ZnBiLaO4 [Pca21] | r2SCAN+rVV10 | calculated band gap E_g: 2.44 eV
GeSiS [Cmcm] | r2SCAN+rVV10 | calculated band gap E_g: 0.27 eV
NaRu3O8 [P-3m1] | HSE06 | calculated band gap E_g: 0.91 eV
Lu4O5 [Cc] | r²SCAN | calculated band gap E_g: 0.72 eV